Calculated properties

rev-vdW-DF2 predicts that the reaction MoO2Br2* → MoO2Br* + Br* on Mo(321) precovered with 7.2 CO per nm² (1.11 nm² cell) (remark: this method missed its lab check on clean surfaces' barriers; the saddle has no imaginary mode on a rigid slab; the layer rearranges into a higher form than its reference, and a lower one may exist) has a transition-state energy referenced to the vapor-phase reactant of -4.00 eV.
rev-vdW-DF2 predicts that (CH$_{3}$)$_{3}$CNH$_{2}$ on Ir(111) + 2.5 Me-amd/nm² precoverage (1.61 nm² cell, Me-amd: N,N'-dimethylacetamidinate) (remark: this method missed its lab check on clean surfaces; the clean surface's cell may differ in width) has a shift in adsorption energy vs. the clean surface (positive if weaker) of 0.57 eV.
DFT-HSE06 gives one H atom captured in an O vacancy in a-GaSnZnO_x (Ga:Sn:Zn = 1:2:4) (n = 6 electron-trap sites, E$_{F}$ = E$_{CBM}$) (remark: a learned potential made the glass; not checked against measurements) a site fraction with stable q = +1 of 100 %.
HSE06 + transition-state theory with a kT/h prefactor gives an O vacancy near the interface of amorphous La2O3 on amorphous SiO2 (0.3 Å into the amorphous SiO2 from interface 1, total charge 0, reaction: the O vacancy + H2 → 2 H on its cations) (remark: one path at one site in one model; may include a change elsewhere in the stack; not checked against measurements) a log10(k$_{rev}$/s⁻¹) with zero-point energy correction at 125 °C of 0.1 and a log10(k$_{rev}$/s⁻¹) with zero-point energy correction at 400 °C of 5.6.
PBEsol on HSE06 geometries predicts that a sodium–vacancy defect pair (NaMg–VMg) in rock-salt MgO (charge -1, spin 1, about C2v symmetry, nucleus: Mg with 6 O at 2.04 to 2.15 Å, 2.15 Å from the atom with the most spin, mean of 4 alike) has a ²⁵Mg nuclear quadrupole coupling constant of 2.43 MHz and a ∫(ρ↑ − ρ↓) dV over the atom's Voronoi cell of -0.004 electrons.
transition-state theory on ωB97M-V//r²SCAN+rVV10 predicts that the reaction O-Co(iPr-amd)* + NH3 → O-Co(NH2)* + HiPr-amd (co-reactant's ligand exchange; following O-H* + Co(iPr-amd)2 → O-Co(iPr-amd)* + HiPr-amd; the grafted Co is bonded to one O and one OH of the surface; iPr-amd = N,N'-diisopropylacetamidinato) on α-cristobalite SiO$_{2}$(101) with single silanols (one OH per surface Si) at 4.9 per nm² (surface supercell of 1.63 nm²) (remark: r2SCAN+rVV10 missed its lab check on barriers; a barrierless path may exist; the products lie above the transition state; the reference surface isn't in its lowest form; the reference surface relaxed to a lower form) has a common logarithm of the barrier-crossing frequency per free site, in s⁻¹, from the gas at 1 Torr and 200 °C of 3.7, a common logarithm of the barrier-crossing frequency per free site, in s⁻¹, from the gas at 1 Torr and 300 °C of 3.4, a common logarithm of the barrier-crossing frequency per free site, in s⁻¹, from the gas at 1 Torr and 400 °C of 3.2, a common logarithm of the rate constant in s⁻¹ for the adsorbed reactant to cross the barrier at 100 °C of 3.7, a common logarithm of the rate constant in s⁻¹ for the adsorbed reactant to cross the barrier at 200 °C of 5.6 and a common logarithm of the rate constant in s⁻¹ for the adsorbed reactant to cross the barrier at 300 °C of 6.8.
DFT-r2SCAN predicts that a Zn atom (bonded to 4 O; 3.36 Å from the defect) at an O vacancy holding one H (charge +1; as H on metal; the missing O was bonded to 1 Ga and 2 Zn; nearest metals Ga at 1.8 Å, Zn at 1.9 Å, Zn at 2.6 Å, Zn at 3.4 Å and Ga at 3.4 Å) in gallium zinc oxide (amorphous, 1 Ga per 2 Zn) (remark: such values missed their lab check; a learned potential made the glass) has a C_Q(⁶⁷Zn) of 25.7 MHz and a quadrupolar asymmetry parameter η$_{Q}$ of 0.36.
a mean-field microkinetic model on RPBE//rev-vdW-DF2 (worse than guessing on published processes) gives the CpIr(CO)2–purge–SiH$_{2}$I$_{2}$–purge sequence for thermal ALD of IrSi on the Si-terminated IrSi(011) substrate (lattice constants b < a < c) (doses: 10 Pa for 2 s then 100 Pa for 10 s, with 5 s purges) (remark: this model missed its lab check; growth from the precursor alone may be false; the precursor already loosens a ligand as it lands; the model has no sink for the precursor's carbon, so any that stays limits growth; some by-products' volatility is assumed; no growth of IrSi; that may be false, as this functional puts deposition too far uphill) a net Ir GPC at 100 °C of 0.00 atoms/nm² and a net Si GPC at 100 °C of 0.013 atoms/nm².
RPBE on r²SCAN+rVV10 geometries predicts that a wurtzite Al$_{0.67}$Sc$_{0.33}$N(0001) thin-film capacitor with its top and bottom Mo(110) electrodes shorted together (8 cation planes thick, ordered alloy with zigzag chains of the rarer cation, bcc Mo strained to fit the film, abrupt single-domain model, with 1/3 N removed and 1/3 O added for each outermost cation at its top interface, at the bottom electrode) (remark: the same calculation in r2SCAN+rVV10 missed its lab check; includes any change in the interface's bonding) has a change in electron Schottky barrier height on polarization reversal (P away from minus toward the electrode) of -0.40 eV.
G0W0@ωB97X-D3(BJ)//ωB97X-D3(BJ) gives gaseous RhHF2 (name: difluorohydridorhodium) (remark: not checked against measurements) an ionization energy of occupied level 7, counted from the highest, degenerate levels grouped of 14.5 eV, an ionization energy of occupied level 8, counted from the highest, degenerate levels grouped of 14.7 eV, an ionization energy of occupied level 9, counted from the highest, degenerate levels grouped of 14.8 eV, an ionization energy of occupied level 10, counted from the highest, degenerate levels grouped of 14.9 eV, an ionization energy of occupied level 11, counted from the highest, degenerate levels grouped of 15.1 eV and an ionization energy of occupied level 12, counted from the highest, degenerate levels grouped of 15.2 eV.
RPBE//rev-vdW-DF2 gives the reaction RuH2(PF3)4* → RuH(PF3)4* + H* on Al-terminated RuAl(100) precovered with 4.3 C2H5 per nm² (1.61 nm² cell) (remark: the program warned about an electronic state) a transition-state energy referenced to the vapor-phase reactant of 3.34 eV.
DFT-r2SCAN predicts that HfO$_{2}$:Sc (6.25 cat%) in the monoclinic P21/c phase with compensating V_O on 1.56% of sites (film constrained in plane to the (111) net of the polar phase, biaxially strained by 0%, own lowest-energy orientation, alloy modeled by one Hf$_{30}$Sc$_{2}$O$_{63}$ SQS) (remark: not checked against measurements; the monoclinic phase is strongly distorted) has an energy difference from the polar Pca2_1 film, E − E$_{film}$(Pca2_1) of 22.9 meV per formula unit.
r²SCAN on HSE06 geometries predicts that a nitrogen–zinc defect pair (NO–ZnSn) in rutile SnO$_{2}$ (charge +2, spin 1/2, about C1 symmetry, nucleus: Sn with 6 O at 2.03 to 2.30 Å, 3.34 Å from the atom with the most spin) has a ∫(ρ↑ − ρ↓) dV over the atom's Voronoi cell of 0.002 electrons.
rev-vdW-DF2 gives the reaction CH3OH* → CH3* + OH* on Ru(0001) precovered with 1.3 cod per nm² (1.59 nm² cell, cod: 1,5-cyclooctadiene) (remark: this method missed its lab check on clean surfaces' barriers) a barrier height from the adsorbed reactant to the transition state of 1.56 eV, an E$_{a}$ of the reverse step, with the products adsorbed apart as the reference of 2.28 eV and a transition-state energy referenced to the vapor-phase reactant of 0.95 eV.
DD-PBE0 on HSE06 geometries predicts that a tungsten–yttrium defect pair (WHf–YZr) in ordered Hf$_{0.5}$Zr$_{0.5}$O$_{2}$ (Pc, #7) (polar orthorhombic phase, Hf and Zr in alternate (001) planes, charge -1, spin 1, about C1 symmetry, nucleus: Hf with 7 O at 2.05 to 2.24 Å, 3.52 Å from the atom with the most spin) (remark: hardly checked against measurements for such a metal; the isotropic part lacks core polarization) has an isotropic component of the ¹⁷⁷Hf hyperfine tensor of 5.59 MHz and a ¹⁷⁷Hf anisotropic hyperfine parameter b (A∥ = a + 2b) of 0.32 MHz.
ωB97M-V//ωB97X-D3(BJ) predicts that the reactant complex of the gas-phase protolysis MoCp2Cl2 + N2H4 → Mo(NH2NH)Cp2Cl + HCl (multiplicity: singlet) (remark: not checked against measurements) has a H$_{rel}$ (298 K, separated reactants as zero) of -36.7 kJ/mol.